Calculated properties

compound  symmetry  system  functional  remark  surface energy [J/m2]  lab value
OI-TiO2  Pbca  (001) surface  DFT (r2SCAN)  -  1.18  TiO2 (brookite, Pbca): mean surface energy 1 J/m² (calorimetry)
La3Mg3Ni2Zn(30-31) surface  P-62m  no spin  DFT-PBEsol  -  1.01  -
Hf2TaC3  Immm  (001) surface  DFT (r2SCAN)  -  1.74  -
HgVO3  P-1  (-111) surface  r2SCAN+rVV10  -  0.53  -
pyrochlore Lu2Pt2O7(211) surface  -  -  DFT (r2SCAN)  may be polar  2.24  -
Zr4Mn3Fe3CoRu(10-12) surface  P3m1  -  DFT (r2SCAN)  -  2.25  -
SiNH(11-20) surface  R3m  -  r2SCAN+rVV10  -  1.14  -
Ca5Zn3Ge4O16(010) surface  P-1  -  DFT (r2SCAN)  -  1.09  -